Simulation summary

DFT (r2SCAN) run on SrPdP (#109) finished: average DOS within approximately ±0.2 eV of the Fermi level = 0.424 states/eV per atom
r2SCAN+SOC run on BaPdInGa (R3m) finished: average DOS within approximately ±0.2 eV of the Fermi level = 0.709 states/eV per atom, average electron speed at the Fermi level = 4.303 10⁵ m/s
hybrid DFT (HSE06) run on fcc Ca finished: average DOS within approximately ±0.2 eV of the Fermi level = 0.894 states/eV per atom, average electron speed at the Fermi level = 6.089 10⁵ m/s
DFT-PBEsol run on SnTe3 (#123) (remark: doubtful: the k-mesh, or the interpolation on it, may be too coarse) finished: average DOS within approximately ±0.2 eV of the Fermi level = 0.482 states/eV per atom, average electron speed at the Fermi level = 10.04 10⁵ m/s
BEEF-vdW run on RbCd5 (#191) finished: average DOS within approximately ±0.2 eV of the Fermi level = 0.473 states/eV per atom
MS2 run on LuGa3Al2 (#164) finished: average DOS within approximately ±0.2 eV of the Fermi level = 0.209 states/eV per atom
HSE12s run on RuPt3 (#47) finished: average DOS within approximately ±0.2 eV of the Fermi level = 0.879 states/eV per atom, average electron speed at the Fermi level = 4.286 10⁵ m/s
PBEsol+SOC run on LiRhF6 (#148) finished: average DOS within approximately ±0.2 eV of the Fermi level = 0.680 states/eV per atom, largest single-site spin moment (m_max) = 1.123 Bohr magnetons, highest atom-resolved orbital moment m_L in absolute value = 0.230 Bohr magnetons
OFR2 run on ZrTaNb2N4 (#156) finished: average DOS within approximately ±0.2 eV of the Fermi level = 0.219 states/eV per atom
DFT (r2SCAN) run on NbMo2Se2Te4 (#156), -4.5% biaxial strain in the (0001) plane finished: average DOS within approximately ±0.2 eV of the Fermi level = 0.436 states/eV per atom
hybrid DFT (HSE06) run on Ti3Ge (#221) finished: average DOS within approximately ±0.2 eV of the Fermi level = 0.696 states/eV per atom
hybrid DFT (HSE06) run on Pt5Cd (#12), on the lattice of Pt5Zn finished: average DOS within approximately ±0.2 eV of the Fermi level = 0.684 states/eV per atom
DFT (r2SCAN) run on C40 NbSi2 (P6222) finished: average DOS within approximately ±0.2 eV of the Fermi level = 0.352 states/eV per atom
DFT (LDA) run on SnPb3C2Ge2 (#25) finished: average DOS within approximately ±0.2 eV of the Fermi level = 0.262 states/eV per atom
optB88-vdW run on AgSn (#63) finished: average DOS within approximately ±0.2 eV of the Fermi level = 0.387 states/eV per atom
hybrid DFT (HSE06) run on VRu2Hg (#225), at 10 GPa finished: average DOS within approximately ±0.2 eV of the Fermi level = 0.943 states/eV per atom, average electron speed at the Fermi level = 3.113 10⁵ m/s